First-principles data

Cu₂SrF₆ in P3̄1m, No. 162 by PET-OMat-S (machine-learned potential) → atomic volume 14 Å3/atom
TaHfMo2P4 in Pmm2 by mBEEF → near-Fermi-level density of states (DOS, window half-width ≈ 0.2 eV) 0.332 states/eV per atom
InMgRbF₄ in I4mm, No. 107 by DFT (PBEsol) (remark: without LO-TO splitting) → highest Γ-point phonon frequency 452 cm⁻¹
Pt₂LaMgP₂ in P3̄m1, No. 164 by HSE06 hybrid DFT → incompressibility 115 GPa
Y2HfTi3Ir4 in C222, -0.8% uniaxial strain along [100] by r2SCAN meta-GGA → longest center-to-vertex distance in the Hf coordination polyhedron 2.613 Å, mean transverse strain ε_trans 0.280 %
Zn₂Pt₄Mg₂B in I4/mmm, No. 139 by r2SCAN meta-GGA → calculated energy gap 0.0 eV
Ba2AsCl in R-3m by rSCAN (remark: doubtful) → hole effective mass (harmonic mean over directions) 1.489 mₑ
InZnTi₄O₂ in P6̄m2, No. 187 by HISS → calculated energy gap 0.0 eV
ordered AlP₀.₇₅As₀.₂₅ in P4̄m2, No. 115, under uniaxial strain of +0.8% in the [100] direction by OFR2 → strain energy per atom 0.461 meV atom⁻¹, uniaxial tensile stress (negative in compression) 0.970 GPa
AlGa₃P₂Sb₂ in P3m1, No. 156 by WC (remark: doubtful: it includes the strain energy of another functional's geometry) → formation enthalpy -0.2 eV per atom
Sb₂S₂Se in R3̄m, No. 166 by rVV10 → formation enthalpy -0.3 eV per atom
Ta₂SrO₆ in P3̄1m, No. 162 by r2SCAN meta-GGA → calculated direct gap E_g,dir 4.892 eV; vs measured: Ta2SrO6 (orthorhombic, Pnma): band gap = 4.4 eV
SnAgSc₂ in Fm3̄m, No. 225 by DFT (PBEsol) → incompressibility 87 GPa
ordered Ge₂.₅Si₀.₅N₄ in F4̄3m, No. 216, biaxially strained by +0.75% in the (111) plane by HSE12s → calculated energy gap 3.3 eV
MoRu4Co in R3, -0.8% biaxial strain in the (0001) plane by r2SCAN meta-GGA (remark: without LO-TO splitting) → highest Γ-point phonon frequency 243 cm⁻¹
NiPt₂Fe in P4/mmm, No. 123, biaxially strained by +1% in the (001) plane by PET-OMat-S (machine-learned potential) → strain energy per atom 1.934 meV atom⁻¹, average in-plane stress (σ_xx + σ_yy)/2 (tensile > 0) 2.255 GPa
AgO₂F₆ in P1̄, No. 2, at 1 GPa by r2SCAN+D3(BJ) → cell length a 4.867 Å, unit-cell parameter b 4.930 Å, lattice constant c 4.990 Å, density 3.814 g/cm^3, mean nearest-neighbour (NN) spacing 1.722 Å, average nearest-neighbor distance at the 6-coordinate Ag site 1.891 Å
HfTiO4 in Pmn21 by HSEsol → calculated direct gap E_g,dir 3.007 eV
Zn₃MgNa₂Rb₂P₄ in Fmm2, No. 42 by r2SCAN+D4 → hole effective mass (harmonic mean over directions) 0.544 mₑ, ω_max(Γ) of the simulation cell 354.0 cm⁻¹
Pd₂RbCs₃Te₄ in C2, No. 5, at 4 GPa by r2SCAN meta-GGA → calculated direct gap E_g,dir 1.131 eV
AlB2-type VB₂ in P6/mmm, No. 191, under uniaxial strain of -1.5% in the [0001] direction by PBEsol+DMFT → maximum dynamically screened moment of a d shell in the paramagnetic state 0.114 Bohr magnetons, largest unscreened (instantaneous) d-shell local moment 1.757 Bohr magnetons, effective mass enhancement 1.185
ordered Sn₀.₆Si₀.₃Ge₀.₁ in R3m, No. 160, at 4.5 GPa by DFT (PBEsol) → atomic volume 27 Å3/atom
Zn₃La in Pmmn, No. 59 by HSE12s → atomic volume 22 Å3/atom
SnCdLi₂S₄ in I4̄2m, No. 121 by HISS → calculated energy gap 3.6 eV; vs measured: SnCdLi2S4 (Pmn21): optical gap = 3.26 eV (diffuse-reflectance spectroscopy)